r²SCAN on HSE06 geometries run on HfSiO4 [I4_1/amd], Y_Hf–H_i complex, charge -1, spin 1/2, about C1 symmetry, nucleus: O with 1 Si at 1.64 Å and 2 Hf at 2.12 to 2.28 Å, 2.02 Å from the atom with the most spin (remark: this charge is never the stable one) finished: C_Q(¹⁷O) = -2.55 MHz, site spin magnetisation (Voronoi-cell integration) = 0.077 electrons